HISS + transition-state theory with r²SCAN prefactors predicts that O-vacancy defect in an a-Ga-Zn-O film composition of Ga:Zn = 5:1 (atomic) (174-atom cell, configuration 6) (remark: a learned potential made the glass; not checked against measurements) has an activation energy of the defect's diffusivity (charge +2, 100 to 400 °C) of 1.90 eV and a log10 of the diffusivity's Arrhenius prefactor in cm²/s (charge +2, 100 to 400 °C) of -0.2.
HSE06 + transition-state theory with r²SCAN prefactors predicts that an O vacancy in amorphous In-Ga-Zn oxide (In:Ga:Zn = 4:1:1) (174-atom sample no. 1) (remark: a learned potential made the glass; not checked against measurements; the highest saddle's energy is only estimated) has an activation energy of the defect's diffusivity (charge +2, 100 to 400 °C) of 1.46 eV and a log10 of the diffusivity's Arrhenius prefactor in cm²/s (charge +2, 100 to 400 °C) of -0.7.
HSE06 + transition-state theory with r²SCAN prefactors gives hydrogen interstitial (H_i) in a-InGaZnO4 quenched at a rate of 270 K/ps (168-atom cell, configuration 6) (remark: a learned potential made the glass; the activation energy is too high, to judge by measurements) an activation energy of the defect's diffusivity (charge +1, 100 to 400 °C) of 1.29 eV and a log10 of the diffusivity's Arrhenius prefactor in cm²/s (charge +1, 100 to 400 °C) of -2.0.
r²SCAN + transition-state theory predicts that interstitial H in amorphous In-Zn oxide (In:Zn = 5:1) (174-atom sample no. 7) (remark: a learned potential made the glass; the activation energy is too high, to judge by measurements) has an activation energy of the defect's diffusivity (charge +1, 100 to 400 °C) of 1.08 eV and a log10 of the diffusivity's Arrhenius prefactor in cm²/s (charge +1, 100 to 400 °C) of -2.6.
HISS + transition-state theory with r²SCAN prefactors gives O-vacancy defect in an a-Ga-Zn-O film composition of Ga:Zn = 2:1 (atomic) (168-atom cell, configuration 8) (remark: a learned potential made the glass; not checked against measurements; corrected for the glass's own relaxation) an activation energy of the defect's diffusivity (charge +2, 100 to 400 °C) of 1.69 eV and a log10 of the diffusivity's Arrhenius prefactor in cm²/s (charge +2, 100 to 400 °C) of -1.9.
DD-PBE0 + transition-state theory with r²SCAN prefactors gives O-vacancy defect in an a-In-Ga-O film composition of In:Ga = 1:1 (atomic) (180-atom cell, configuration 2) (remark: a learned potential made the glass; not checked against measurements; corrected for the glass's own relaxation) an activation energy of the defect's diffusivity (charge +2, 100 to 400 °C) of 1.20 eV and a log10 of the diffusivity's Arrhenius prefactor in cm²/s (charge +2, 100 to 400 °C) of -1.6.
HSE06 (relaxed in HSE06) + transition-state theory with r²SCAN prefactors gives hydrogen interstitial defect in amorphous In-Ga-Zn oxide of metal composition In:Ga:Zn = 3:2:1 (174-atom cell, configuration 2) (remark: a learned potential made the glass; the activation energy is too high, to judge by measurements) an activation energy of the defect's diffusivity (charge +1, 100 to 400 °C) of 1.01 eV and a log10 of the diffusivity's Arrhenius prefactor in cm²/s (charge +1, 100 to 400 °C) of -1.7.
HSE06 (relaxed in HSE06) + transition-state theory with r²SCAN prefactors predicts that O vacancy in amorphous In–Ga–Zn–O with a cation ratio In:Ga:Zn of 2:1:3 (162-atom cell, configuration 3) (remark: a learned potential made the glass; not checked against measurements; a lower path may be missing) has an activation energy of the defect's diffusivity (charge +2, 100 to 400 °C) of 1.41 eV and a log10 of the diffusivity's Arrhenius prefactor in cm²/s (charge +2, 100 to 400 °C) of -0.8.
HSE06 + transition-state theory with r²SCAN prefactors predicts that hydrogen interstitial defect in amorphous In-Ga-Zn oxide of metal composition In:Ga:Zn = 10:1:1 (177-atom cell, configuration 7) (remark: a learned potential made the glass; the activation energy is too high, to judge by measurements) has an activation energy of the defect's diffusivity (charge +1, 100 to 400 °C) of 1.33 eV and a log10 of the diffusivity's Arrhenius prefactor in cm²/s (charge +1, 100 to 400 °C) of -0.4.
HSE06 (relaxed in HSE06) + transition-state theory with r²SCAN prefactors gives O vacancy in amorphous In–Ga–Zn–O with a cation ratio In:Ga:Zn of 3:1:2 (168-atom cell, configuration 7) (remark: a learned potential made the glass; not checked against measurements) an activation energy of the defect's diffusivity (charge +2, 100 to 400 °C) of 1.64 eV and a log10 of the diffusivity's Arrhenius prefactor in cm²/s (charge +2, 100 to 400 °C) of -1.4.
r²SCAN + transition-state theory gives O vacancy in amorphous In–Ga–Zn–O with a cation ratio In:Ga:Zn of 2:1:1 (171-atom cell, configuration 8) (remark: a learned potential made the glass; not checked against measurements) an activation energy of the defect's diffusivity (charge +2, 100 to 400 °C) of 1.59 eV and a log10 of the diffusivity's Arrhenius prefactor in cm²/s (charge +2, 100 to 400 °C) of -2.1.
HSE06 + transition-state theory with r²SCAN prefactors gives O-vacancy defect in an a-In-Zn-O film composition of In:Zn = 1:2 (atomic) (156-atom cell, configuration 3) (remark: a learned potential made the glass; not checked against measurements) an activation energy of the defect's diffusivity (charge +2, 100 to 400 °C) of 1.33 eV and a log10 of the diffusivity's Arrhenius prefactor in cm²/s (charge +2, 100 to 400 °C) of -1.7.
r²SCAN + transition-state theory gives hydrogen interstitial defect in amorphous In-Ga-Zn oxide of metal composition In:Ga:Zn = 2:3:1 (174-atom cell, configuration 7) (remark: a learned potential made the glass; the activation energy is too high, to judge by measurements) an activation energy of the defect's diffusivity (charge +1, 100 to 400 °C) of 1.26 eV and a log10 of the diffusivity's Arrhenius prefactor in cm²/s (charge +1, 100 to 400 °C) of -1.3.
r²SCAN + transition-state theory predicts that hydrogen interstitial defect in amorphous In-Ga-Zn oxide of metal composition In:Ga:Zn = 4:2:3 (168-atom cell, configuration 3) (remark: a learned potential made the glass; the activation energy is too high, to judge by measurements; corrected for the glass's own relaxation) has an activation energy of the defect's diffusivity (charge +1, 100 to 400 °C) of 1.27 eV and a log10 of the diffusivity's Arrhenius prefactor in cm²/s (charge +1, 100 to 400 °C) of -1.0.
DD-PBE0 + transition-state theory with r²SCAN prefactors gives H interstitial in an amorphous In-Zn mixed oxide (In:Zn = 1:3 by moles of metal) (153-atom cell, configuration 4) (remark: a learned potential made the glass; the activation energy is too high, to judge by measurements; the highest saddle's energy is only estimated) an activation energy of the defect's diffusivity (charge +1, 100 to 400 °C) of 1.02 eV and a log10 of the diffusivity's Arrhenius prefactor in cm²/s (charge +1, 100 to 400 °C) of -1.1.
HSE06 (relaxed in HSE06) + transition-state theory with r²SCAN prefactors predicts that hydrogen interstitial defect in amorphous In-Ga-Zn oxide of metal composition In:Ga:Zn = 2:1:2 (161-atom cell, configuration 7) (remark: a learned potential made the glass; the activation energy is too high, to judge by measurements) has an activation energy of the defect's diffusivity (charge +1, 100 to 400 °C) of 1.37 eV and a log10 of the diffusivity's Arrhenius prefactor in cm²/s (charge +1, 100 to 400 °C) of -0.9.
HISS + transition-state theory with r²SCAN prefactors predicts that H interstitial in an amorphous In-W mixed oxide (In:W = 14:1 by moles of metal) (156-atom cell, configuration 1) (remark: a learned potential made the glass; the activation energy is too high, to judge by measurements) has an activation energy of the defect's diffusivity (charge +1, 100 to 400 °C) of 1.48 eV and a log10 of the diffusivity's Arrhenius prefactor in cm²/s (charge +1, 100 to 400 °C) of -1.6.
r²SCAN + transition-state theory predicts that H interstitial in an amorphous Ga-Zn mixed oxide (Ga:Zn = 1:1 by moles of metal) (162-atom cell, configuration 3) (remark: a learned potential made the glass; the activation energy is too high, to judge by measurements) has an activation energy of the defect's diffusivity (charge +1, 100 to 400 °C) of 1.28 eV and a log10 of the diffusivity's Arrhenius prefactor in cm²/s (charge +1, 100 to 400 °C) of -0.3.
HISS + transition-state theory with r²SCAN prefactors gives interstitial H in amorphous In-Ga-Zn oxide (In:Ga:Zn = 1:2:1) (mean over samples) (remark: a learned potential made the glass; the activation energy is too high, to judge by measurements) an activation energy of the defect's diffusivity (charge +1, 100 to 400 °C) of 1.33 eV.
DD-PBE0 + transition-state theory with r²SCAN prefactors gives hydrogen interstitial defect in amorphous In-Ga-Zn oxide of metal composition In:Ga:Zn = 5:1:6 (162-atom cell, configuration 7) (remark: a learned potential made the glass; the activation energy is too high, to judge by measurements) an activation energy of the defect's diffusivity (charge +1, 100 to 400 °C) of 1.10 eV and a log10 of the diffusivity's Arrhenius prefactor in cm²/s (charge +1, 100 to 400 °C) of -1.6.
HISS + transition-state theory with r²SCAN prefactors predicts that interstitial H in amorphous In-Ga-Zn oxide (In:Ga:Zn = 1:4:1) (174-atom sample no. 5) (remark: a learned potential made the glass; the activation energy is too high, to judge by measurements; the highest saddle's energy is only estimated) has an activation energy of the defect's diffusivity (charge +1, 100 to 400 °C) of 1.63 eV and a log10 of the diffusivity's Arrhenius prefactor in cm²/s (charge +1, 100 to 400 °C) of -1.0.
HISS + transition-state theory with r²SCAN prefactors gives O-vacancy defect in an a-In-Ga-O film composition of In:Ga = 1:2 (atomic) (180-atom cell, configuration 5) (remark: a learned potential made the glass; not checked against measurements; the highest saddle's energy is only estimated) an activation energy of the defect's diffusivity (charge +2, 100 to 400 °C) of 1.49 eV and a log10 of the diffusivity's Arrhenius prefactor in cm²/s (charge +2, 100 to 400 °C) of -1.6.
DD-PBE0 + transition-state theory with r²SCAN prefactors predicts that O vacancy in amorphous In–Ga–Zn–O with a cation ratio In:Ga:Zn of 1:3:2 (168-atom cell, configuration 5) (remark: a learned potential made the glass; not checked against measurements) has an activation energy of the defect's diffusivity (charge +2, 100 to 400 °C) of 1.70 eV and a log10 of the diffusivity's Arrhenius prefactor in cm²/s (charge +2, 100 to 400 °C) of -0.7.
r²SCAN + transition-state theory gives O vacancy in amorphous In–Ga–Zn–O with a cation ratio In:Ga:Zn of 5:1:3 (average over samples) (remark: a learned potential made the glass; not checked against measurements) an activation energy of the defect's diffusivity (charge +2, 100 to 400 °C) of 1.34 eV.
DD-PBE0 + transition-state theory with r²SCAN prefactors gives missing oxygen atom in the amorphous In2O3 network (180-atom cell, configuration 1) (remark: a learned potential made the glass; not checked against measurements; corrected for the glass's own relaxation; a lower path may be missing) an activation energy of the defect's diffusivity (charge +2, 100 to 400 °C) of 0.85 eV and a log10 of the diffusivity's Arrhenius prefactor in cm²/s (charge +2, 100 to 400 °C) of -1.7.
HSE06 + transition-state theory with r²SCAN prefactors predicts that O-vacancy defect in an a-In-Ga-O film composition of In:Ga = 3:1 (atomic) (180-atom cell, configuration 3) (remark: a learned potential made the glass; not checked against measurements) has an activation energy of the defect's diffusivity (charge +2, 100 to 400 °C) of 1.27 eV and a log10 of the diffusivity's Arrhenius prefactor in cm²/s (charge +2, 100 to 400 °C) of -1.3.
DD-PBE0 + transition-state theory with r²SCAN prefactors gives H interstitial in an amorphous In-Zn mixed oxide (In:Zn = 2:1 by moles of metal) (168-atom cell, configuration 4) (remark: a learned potential made the glass; the activation energy is too high, to judge by measurements) an activation energy of the defect's diffusivity (charge +1, 100 to 400 °C) of 1.35 eV and a log10 of the diffusivity's Arrhenius prefactor in cm²/s (charge +1, 100 to 400 °C) of -1.5.
HISS + transition-state theory with r²SCAN prefactors predicts that an O vacancy in amorphous In-Ga-Zn oxide (In:Ga:Zn = 1:3:6) (154-atom sample no. 4) (remark: a learned potential made the glass; not checked against measurements; corrected for the glass's own relaxation) has an activation energy of the defect's diffusivity (charge +2, 100 to 400 °C) of 1.46 eV and a log10 of the diffusivity's Arrhenius prefactor in cm²/s (charge +2, 100 to 400 °C) of -0.3.
HSE06 (relaxed in HSE06) + transition-state theory with r²SCAN prefactors predicts that an O vacancy in amorphous In-Ga oxide (In:Ga = 1:5) (180-atom sample no. 7) (remark: a learned potential made the glass; not checked against measurements) has an activation energy of the defect's diffusivity (charge +2, 100 to 400 °C) of 1.22 eV and a log10 of the diffusivity's Arrhenius prefactor in cm²/s (charge +2, 100 to 400 °C) of -3.0.
HSE06 + transition-state theory with r²SCAN prefactors predicts that O vacancy in amorphous In–Ga–Zn–O with a cation ratio In:Ga:Zn of 1:1:4 (156-atom cell, configuration 6) (remark: a learned potential made the glass; not checked against measurements; corrected for the glass's own relaxation) has an activation energy of the defect's diffusivity (charge +2, 100 to 400 °C) of 1.72 eV and a log10 of the diffusivity's Arrhenius prefactor in cm²/s (charge +2, 100 to 400 °C) of -1.6.